| Compound | Symmetry | System | Method | Remark | Result |
|---|---|---|---|---|---|
| supported Re6 cluster on the bare (101̄0) facet of ZnO in the wurtzite (B4) structure | - | most stable configuration found, no reaction with the surface | DFT (PBEsol) | the same calculation in r2SCAN+rVV10 missed its lab check; a larger cell may hold a lower, longer shape; rests on an intact structure that is metastable against reacting with the surface; a cluster reacted with the surface in this method | Eb = [n E_adatom/slab − E_cluster/slab − (n − 1) E_slab]/n 3.97 eV; reaction energy for cluster(N) → cluster(N−1) + isolated adatom, all adsorbed 4.73 eV; E_form per atom (vs. bulk metal) 2.76 eV; mean adsorption energy per atom relative to free atoms (positive = exothermic) 6.03 eV; E_frag (3 + 3 atoms, fragments adsorbed) 6.21 eV |
| reaction Rh(EtCp)(chd)* → Rh(cyclo[CH2CHCHCHCHCH])(EtCp)* + H* on Rh(211) precovered with 7.9 NH per nm² | - | 1.78 nm² cell, chd: 1,3-cyclohexadiene | harmonic transition-state theory on optB88-vdW//rev-vdW-DF2 | the same calculation in rev-vdW-DF2 missed its lab check on clean surfaces' barriers; may be too fast, as any rise to the separated fragments isn't counted | log10 of the rate constant of the forward reaction in s⁻¹ at 200 °C -2.6; log10 of the rate constant of the forward reaction in s⁻¹ at 300 °C 0.1; log10 of the rate constant of the forward reaction in s⁻¹ at 400 °C 1.9; log10 of the reactive sticking coefficient at 300 °C, neglecting site blocking by the layer -7.7 |
| am-Ga₂O₃ | - | Ga atom (bonded to 4 O; 3.90 Å from the defect) at an O vacancy with one H 2.6 Å away (charge -1; as H on metal; the missing O was bonded to 4 Ga; the metals nearest to the vacant site are Ga at 1.5 Å, Ga at 1.8 Å, Ga at 2.3 Å, Ga at 2.3 Å and Ga at 3.3 Å) | DFT (r2SCAN) | not checked against measurements; a learned potential made the glass; metals trap two of the electrons; without the cell's charged background, about 0.2 eV higher per unit of positive charge; with the core hole its sign may differ | Ga 1s BE shift (initial state only) vs. mean Ga BE of the defect-free film 0.14 eV; initial-state gallium 1s core-electron binding energy minus that of the same atom without the defect 0.03 eV |
| a-Si₃N₄ surface at coverages of 4.3 nm⁻² for NH₂ and 4.3 nm⁻² for NH | - | etch step (*N)3SiF + HF(g) → (*N)2SiF2 + *NH (HF breaking the Si-N back bond, with a neighbouring group of the surface as the proton's relay), central Si with r(Si–F) = 1.61 Å and r(Si–N) = 1.74, 1.74, 1.75 Å before reaction, scissile bond 1.74 Å, A_cell = 1.16 nm² | rev-vdW-DF2//r2SCAN+rVV10 | not checked against measurements; a proton is already shared or passed in the adsorbed state; one patch of a glass that a learned potential made; one site of one small amorphous model; the surface is metastable, as it has a lower form | energy change on adsorption of the intact reactant (negative if bound) -0.86 eV |
| amorphous oxide of In and Zn in the atomic ratio 1:5 | - | O atom (bonded to 4 Zn; 3.05 Å from the defect) at an O vacancy holding one H (charge +1; as H on metal; the missing O was bonded to 4 Zn; nearest metals Zn at 1.9 Å, Zn at 1.9 Å, Zn at 2.1 Å, Zn at 2.6 Å and Zn at 3.2 Å) | HSE06 on r2SCAN geometries | such values missed their lab check; a learned potential made the glass | ¹⁷O C_Q -2.25 MHz |
| W_Hf near the amorphous HfO₂/WS₂ monolayer heterointerface | - | z = 5.7 Å into a-HfO₂ (z = 0 at interface 1), bonding neighbors: 6 O | HSE06+D3(BJ) | one site in one model; this method missed its lab check | optical (+2 → +1) transition level above the monolayer WS₂ VBM 2.57 eV; Franck-Condon relaxation energy in charge state +1 after the vertical transition from +2 0.95 eV; optical (+1 → +2) transition level above the monolayer WS₂ VBM 0.57 eV; Franck-Condon relaxation energy in charge state +2 after the vertical transition from +1 1.05 eV; mass-weighted structural difference between the equilibrium geometries in charge states +2 and +1 4.6 amu^½ Å |
| SiI₂CH₂CHCH₂_ad → CH₂CHCH₂_ad + SiI₂_ad on NiSi(010) (Ni/Si-term., b < a < c) | - | - | rev-vdW-DF2 | not checked against measurements | reaction energy relative to isolated adsorbed species, without coadsorbate interactions -0.02 eV |
| amorphous InGaZnO4 of low density (5.53 g/cm³) | - | O atom (of a hydroxyl; neighbours Ga at 2.03 Å (which has 5 O), In at 2.08 Å (4 O); H at 0.981 Å; 0.98 Å from the defect) at interstitial H (charge +1; as a hydroxyl; nearest metals Ga at 2.4 Å, In at 2.7 Å, Ga at 2.8 Å, Zn at 2.9 Å and In at 3.5 Å), 1 eV broadening, energy scale calibrated to ZnO's measured peak | r2SCAN with half a core hole | not checked against measurements; a learned potential made the glass | O K-edge absorption cross section at the 1st of 3 peaks 1.03 Mb; maximum cross-section σ_max of O K-edge absorption peak 2 of 3 1.33 Mb; O K-edge absorption cross section at the 3rd of 3 peaks 0.55 Mb |
| the aqueous cleavage of the Ge-Ge bond of GeH(GeH3)2-GeH3 (a cluster model of germanium) by NH2O⁻ | - | 3 further explicit waters, etchant at 1 mol/L, direct path with no adduct | LC-ωPBE-D3(BJ)/SMD//B3LYP-D4 | this method missed its lab check; the change with temperature is unreliable; ωB97M-V's barriers for Ge and SiGe are far above those from measured etch rates | decadic logarithm of the Eyring–Polanyi rate per bond in s⁻¹ at 80 °C with etchant at 1 mol dm⁻³ -8.8 |
| amorphous oxide of In and Zn in the atomic ratio 1:1 | - | O atom (bonded to 1 In and 2 Zn; 3.25 Å from the defect) at interstitial H (charge -1; as a hydroxyl; nearest metals Zn at 2.5 Å, Zn at 2.5 Å, In at 2.6 Å, In at 2.9 Å and In at 3.1 Å) | LAK on r2SCAN geometries | such values missed their lab check; a learned potential made the glass; it may ionize in a larger cell; metals trap two of the electrons, and in HSE06 such forms are almost never as stable as charge +1; includes a lasting rearrangement of the glass | ¹⁷O C_Q 4.80 MHz |
| (110)-oriented Si with H surface termination | - | band of the bend of GeH bonded to three Si (4 modes per cell) at the reacting site before the step H* + H* → H2(g) (at two top atoms that face each other across a trough (Ge-H and Ge-H)), cell covering 1.3 square nanometres | DFT (PBEsol) | not checked against measurements; rough, from few k-points | IR intensity per cell summed over both in-plane directions 970 km/mol |
| N₂H₄ on Mo(110) with 12.5 preadsorbed CO per nm² | - | 1.12 nm² of surface per periodic cell | rev-vdW-DF2 | - | shortest N-Mo distance (adsorbate N, surface Mo) 2.28 Å; d(N–H) in the adsorbate 1.03 Å; N–N bond distance in the adsorbate 1.46 Å |
| alpha-cristobalite SiO₂ (101) surface carrying 4.9 × 10¹⁴ single silanols/cm² | - | band of the Si-O stretch of OH bonded to Si (2 modes per cell) at the reacting site before the step Mg-O-H* + Hf(NMe2)4 → Mg-O-Hf(NMe2)3* + HNMe2 (earlier: MgCp2 binds at O-H and loses Cp as CpH, then H2O replaces the grafted group's Cp with OH, releasing CpH), cell covering 1.6 square nanometres | DFT (PBEsol) | not checked against measurements; other bonds also changed, which the equation doesn't show | IR intensity per cell from the dynamic dipole normal to the surface 120 km/mol |
| amorphous oxide of Ga and Zn in the atomic ratio 2:1 | - | O atom (bonded to 3 Ga; 3.04 Å from the defect) at an O vacancy holding two H (charge +2; as one H on metal and a hydroxyl; the missing O was bonded to 2 Ga and 1 Zn; nearest metals Ga at 1.7 Å, Zn at 2.0 Å, Ga at 2.5 Å, Zn at 2.9 Å and Ga at 3.1 Å) | LAK on r2SCAN geometries | such values missed their lab check; a learned potential made the glass; includes a lasting rearrangement of the glass | ¹⁷O C_Q 5.47 MHz |
| GaSb | F-43m | in tension along [210], other stresses relaxed | DFT (PBEsol) | not checked against measurements | engineering strain corresponding to the ideal tensile strength 18.9 % |
| gaseous WO2(NEt2)2 | - | name: bis(diethylamido)dioxotungsten | binary-encounter-Bethe (BEB) theory on Hartree-Fock orbitals with an ωB97M-V threshold | not checked against measurements | total electron ionization (EI) cross-section maximum 30.6 Å²; electron energy at which the ionization cross section peaks 82 eV |
| Al vacancy near the interface of pseudomorphic Al₀.₂₅Ga₀.₇₅N on GaN(0001) | - | in Al₀.₂₅Ga₀.₇₅N, 1.6 Å from interface 1 (GaN (0001), Ga face, against Al₀.₂₅Ga₀.₇₅N), 4 N first neighbours | TASK | one site in one model; a metastable level in HSE06; the defect moves or rebonds away from this site; the same calculation in HSE06 missed its lab check | (+3/+2) charge transition level above the VBM of GaN 0.67 eV |
| rock salt GaN with P on 2.08% of the anion sites | - | Ga₄₈PN₄₇ periodic cell, no epitaxial constraint, relaxed lattice | r2SCAN+rVV10 | this method missed its lab check | E − Ewz 913.9 meV per formula unit |
| zincblende GeSi | - | Ir_{Ge} defect, ordered cell, neutral defect with 1 unpaired spin | r2SCAN + T-matrix and Boltzmann transport | this method missed its lab check; leaves out scattering by the defect's spin or reorientation; rough, as it's largely extrapolated to long waves; the real, disordered material conducts heat much less well | kL (300 K, defect conc. 1e21 cm⁻³) 9.57 W/m·K |
| Ge₄Se₃S | P1̄ | Ir_{Ge} defect, ordered alloy, Wyckoff site 2i with 1 S and 2 Se neighbors at an average distance of 2.53 Å, chemical potentials of the pure elements | rev-vdW-DF2 with HSE06 band edges | not checked against measurements | energy of defect formation with the Fermi level at the gap centre 1.43 eV; energetically most favorable charge state, Fermi level halfway between VBM and CBM -1 e |
| an O vacancy with added N near the interface of SiO2 on the polar faces of GaN | - | 0.7 Å into the amorphous SiO2 from interface 1, the Ga face, (0001), of GaN against SiO2 | hybrid DFT (HSE06) | one site in one model; not checked against measurements | binding energy Eb referenced to an isolated N atom, positive for a bound state, with the defect charge unchanged at +1 4.40 eV; binding energy Eb referenced to an isolated N atom, positive for a bound state, with the defect charge unchanged at 0 5.09 eV; binding energy Eb referenced to an isolated N atom, positive for a bound state, with the defect charge unchanged at -1 6.51 eV; E_bind(N) (relative to the isolated atom, εF at the VBM of GaN, positive if exothermic) 2.37 eV; nitrogen binding energy referenced to the isolated atom (Fermi energy at the center of the GaN bandgap, positive if favorable) 4.78 eV; binding energy with respect to free atomic nitrogen for a Fermi level at the GaN conduction-band edge (positive means favourable) 6.37 eV |
| gallium(III) nitride (GaN) | - | In_{Ga}–Mn_{Ga} pair, charge +1, spin 3/2, about C1 symmetry, nucleus: In with 4 N at 2.09 to 2.16 Å, part of the defect, 3.21 Å from the atom with the most spin | DD-PBE0 on HSE06 geometries | the isotropic part lacks core polarization | A_iso(¹¹⁵In) 31.9 MHz; axial hyperfine parameter b for indium-115 (with A∥ = a + 2b) 1.40 MHz |
| monoclinic hafnia | - | Nb_{Hf}–Oᵢ pair, charge -1, atom: Nb with 8 O at 1.94 to 2.44 Å, part of the defect | PBEsol ΔSCF on r2SCAN geometries | such values missed their lab check, which had only other elements | ΔEB(Nb 3d) relative to Nb_Hf (q = +1) -0.76 eV |
| a-In–Ga–Zn–O with cation ratio In:Ga:Zn = 2:1:2 | - | O atom (bonded to 2 In and 1 Ga; 3.53 Å from the defect) at two interstitial H from a split H2 (charge 0; as one H on metal and a hydroxyl; the metals nearest to either H are In at 1.9 Å, Zn at 2.4 Å, Zn at 2.4 Å, Zn at 2.5 Å and Zn at 2.5 Å) | DFT (r2SCAN) | such values missed their lab check; a learned potential made the glass | ¹⁷O C_Q 5.89 MHz; EFG asymmetry parameter η 0.03 |
| amorphous In-Zn oxide (In:Zn = 1:3) | - | O atom (bonded to 1 In and 3 Zn at 1.96 to 2.14 Å), defect-free, quenched sample 6 | r2SCAN with semicore states | such values missed their lab check; a learned potential made the glass | ¹⁷O C_Q -2.91 MHz |
| fluorinated α-Al₂O₃ (0001) surface with an F coverage of 15.3 nm⁻² | - | ligand transfer F* + SiH2Cl2 → Cl* + SiH2FCl, which hands Cl to a top Al atom (originally bonded to 3 O and 3 F), simulation cell with a 1.37 nm² cross-section parallel to the surface | r2SCAN+rVV10 | not checked against measurements | energy of adsorption before the reaction step (negative if bound) -0.27 eV; ΔEr between separated reactants and separated products, surface in its lowest-lying structure found 0.70 eV |
| the gas-phase dissociative ionization e⁻ + Sb(SiMe3)Cl2 → SbCl2⁺ + SiMe3 + 2 e⁻ | - | - | B2GP-PLYP-D3(BJ)//ωB97X-D3(BJ) | not checked against measurements | Eth (thermochemical, 0 K) 10.87 eV |
| a-In–Ga–Zn–O with cation ratio In:Ga:Zn = 4:1:1 | - | O atom (bonded to 3 In and 1 Zn; 3.18 Å from the defect) at an O vacancy holding one H (charge +1; as H on metal; the missing O was bonded to 2 In and 1 Ga; nearest metals Ga at 1.7 Å, In at 2.4 Å, In at 2.6 Å, In at 3.3 Å and In at 3.6 Å) | DFT (r2SCAN) | such values missed their lab check; a learned potential made the glass; the sign means little, as η is near 1 | ¹⁷O C_Q -2.84 MHz; EFG asymmetry parameter η 0.98 |
| O-site N near the a-Al₂O₃/a-InGa₃Zn₂O₈ interface | - | z = 5.2 Å into a-Al₂O₃ (z = 0 at interface 1), bonding neighbors: 4 Al | hybrid DFT (HSE06) | one site in one model | total spin moment in charge state -1 0.00 Bohr magnetons; d_min of the N atom (bond to Al, q = -1) 1.843 Å; IAO atomic charge of N for the defect in charge state -1 -1.11 e |
| 2H-MoSe₂ (P63/mmc) with 6.25% of the Se atoms replaced by Sb (2.0×10²¹ cm⁻³) | - | charge-neutral periodic doped supercell of the layered bulk, at the pristine r2SCAN+rVV10 lattice parameters | r2SCAN on r2SCAN+rVV10 geometries | the same calculation in HSE06 missed its lab check | relative SOC shift of the hole optical mass in the pristine crystal under equivalent rigid-band hole doping 5 % |
| surface reaction AlH(CH₃)₂(a) → AlH(CH₃)(a) + CH₃(a) on Al-terminated Al₃Ti(110) with Cl preadsorbed at 10.0 atoms nm⁻² | - | 1.4 nm² of surface per periodic cell | harmonic transition-state theory on rev-vdW-DF2 | this method missed its lab check on clean surfaces' barriers; the surface itself rearranges; an adsorbed state may be short-lived; the layer has a lower arrangement that the search missed; may include a further rebuilding of the surface; only an estimate, as no saddle converged | log10 of the rate constant of the forward reaction in s⁻¹ at 200 °C -0.7; log10 of the rate constant of the forward reaction in s⁻¹ at 300 °C 1.3; log10 of the rate constant of the forward reaction in s⁻¹ at 400 °C 2.8 |
| [Ge(C₂H₄O₂)(OH)₃]− in water | - | trigonal bipyramidal, singlet, ligand bound by 2 alcohol O; ligand, in any protonation state: ethylene glycol | ωB97M-V/SMD//B3LYP-D4 with no outer waters | - | intrinsic atomic orbital partial charge on germanium 1.67 e; intrinsic atomic orbital charge on the ethylene glycol ligand -1.09 e; average intrinsic atomic orbital (IAO) charge per OH ligand -0.53 e; charge of the most positive hydrogen atom in the intrinsic atomic orbital basis 0.395 e |